Computed values

We ran HSE on PtCo3Pd (Imm2) and found that its electronic DOS in a window of about ±0.2 eV centered on the Fermi energy is 0.347 states/eV per atom, its spin polarization near the Fermi level is -39.61 % and its largest atomic spin magnetic moment is 2.313 μ_B.
We ran HSE on Ag2 Ca1 Pb1 S1 Se3 (P1) (at p = 1.5 GPa) and found that its electronic DOS in a window of about ±0.2 eV centered on the Fermi energy is 0.342 states/eV per atom.
We ran DFT-LDA on Cu1 V2 (P$\bar{3}$m1) and found that its electronic DOS in a window of about ±0.2 eV centered on the Fermi energy is 1.247 states/eV per atom.
When BaZrN2 (R-3m) (+1.6% biaxial strain in the (10-10) plane, other dimensions held) is calculated with DFT-LDA (remark: doubtful: the average over energy may be far from the value at the Fermi level itself, and can even change the other way), the electronic DOS in a window of about ±0.2 eV centered on the Fermi energy is 0.172 states/eV per atom.
We ran DFT-LDA on Pd1 Si2 Zr2 (Immm) (remark: doubtful: the average over energy may be far from the value at the Fermi level itself, and can even change the other way) and found that its electronic DOS in a window of about ±0.2 eV centered on the Fermi energy is 0.650 states/eV per atom.
When Ti2PSb (P63/mmc) (-1% uniaxial strain along [11-20]) is calculated with GGA-PBEsol, the electronic DOS in a window of about ±0.2 eV centered on the Fermi energy is 0.341 states/eV per atom, the E(ε) − E(0) is 1.057 meV atom⁻¹ and the σ$_{uniaxial}$ (tensile > 0) is -1.507 GPa.
When Pd1 Pt1 Si2 (Fm$\bar{3}$m) is calculated with GGA-PBEsol, the electronic DOS in a window of about ±0.2 eV centered on the Fermi energy is 0.308 states/eV per atom and the ⟨v$_F$⟩ is 9.361 10⁵ m/s.
When F3 In1 Nb1 (Pm$\bar{3}$m) is calculated with r²SCAN, the electronic DOS in a window of about ±0.2 eV centered on the Fermi energy is 1.332 states/eV per atom.
We ran HSE on YZnGa (Imm2) and found that its electronic DOS in a window of about ±0.2 eV centered on the Fermi energy is 0.456 states/eV per atom.
When N1 S3 Sn1 (R$\bar{3}$) (uniaxially strained by -1.2% along [11$\bar{2}$0]) is calculated with rev-vdW-DF2, the electronic DOS in a window of about ±0.2 eV centered on the Fermi energy is 0.247 states/eV per atom, the E(ε) − E(0) is 0.148 meV atom⁻¹ and the σ$_{uniaxial}$ (tensile > 0) is -0.195 GPa.
When Ge2 Ir1 La1 Mg1 (I$\bar{4}$m2) (under uniaxial strain of +3.6% in the [001] direction, other dimensions fixed) is calculated with TPSS, the electronic DOS in a window of about ±0.2 eV centered on the Fermi energy is 0.486 states/eV per atom, the E(ε) − E(0) is 13.11 meV atom⁻¹ and the σ$_{uniaxial}$ (tensile > 0) is 5.714 GPa.
We ran MS-B86bl on BaPd3Ge (I4mm) and found that its electronic DOS in a window of about ±0.2 eV centered on the Fermi energy is 0.316 states/eV per atom.
When Mg2AgO6Br (R3) is calculated with SCAN, the electronic DOS in a window of about ±0.2 eV centered on the Fermi energy is 0.886 states/eV per atom.
We ran r2SCAN-L on AuAl8 (I4/mmm) (+1.5% biaxial strain in the (100) plane) and found that its electronic DOS in a window of about ±0.2 eV centered on the Fermi energy is 0.332 states/eV per atom.
When As1 Cu3 S4 (P$\bar{4}$3m) (-2% equibiaxial strain in (111)) is calculated with r²SCAN, the electronic DOS in a window of about ±0.2 eV centered on the Fermi energy is 0.242 states/eV per atom, the E(ε) − E(0) is 7.520 meV atom⁻¹ and the mean in-plane stress (negative in compression) is -3.244 GPa.
When Fe3PtPd2Ni2 (Amm2) (+1% biaxial strain in the (010) plane) is calculated with r²SCAN, the electronic DOS in a window of about ±0.2 eV centered on the Fermi energy is 0.625 states/eV per atom, the spin polarization near the Fermi level is -57.58 % and the largest atomic spin magnetic moment is 3.267 μ_B.
We ran TM on Sr2RhCoSi2 (P-4m2) (+3.6% biaxial strain in the (001) plane) and found that its electronic DOS in a window of about ±0.2 eV centered on the Fermi energy is 0.685 states/eV per atom.
We ran r²SCAN on Cu1 In2 Mn1 S4 (Amm2) and found that its electronic DOS in a window of about ±0.2 eV centered on the Fermi energy is 0.380 states/eV per atom, its spin polarization near the Fermi level is -53.64 % and its largest atomic spin magnetic moment is 4.100 μ_B.
We ran HSEsol on Ga1 N1 Ti6 (R$\bar{3}$) and found that its electronic DOS in a window of about ±0.2 eV centered on the Fermi energy is 0.489 states/eV per atom.
When moncheite (PtTe$_2$) (-2% equibiaxial strain in (0001)) is calculated with GGA-PBEsol (remark: doubtful: it relaxed to a cell whose proportions differ from the given one's by over 8%), the electronic DOS in a window of about ±0.2 eV centered on the Fermi energy is 0.455 states/eV per atom, the ⟨v$_F$⟩ is 5.631 10⁵ m/s, the E(ε) − E(0) is 10.72 meV atom⁻¹ and the mean in-plane stress (negative in compression) is -3.511 GPa.
We ran r2SCAN+SOC on Nb2 Ru5 (R$\bar{3}$m) and found that its electronic DOS in a window of about ±0.2 eV centered on the Fermi energy is 1.227 states/eV per atom.
When In1 Sb1 (P6$_3$/mmc) (in the InAs lattice) is calculated with AM05, the electronic DOS in a window of about ±0.2 eV centered on the Fermi energy is 0.362 states/eV per atom and the ⟨v$_F$⟩ is 9.708 10⁵ m/s.
When MgCo2AsP (I4mm) is calculated with LDA+SOC, the electronic DOS in a window of about ±0.2 eV centered on the Fermi energy is 0.634 states/eV per atom.
When Mo1 Pt1 Se6 Sn1 (P3m1) is calculated with r²SCAN, the electronic DOS in a window of about ±0.2 eV centered on the Fermi energy is 0.180 states/eV per atom.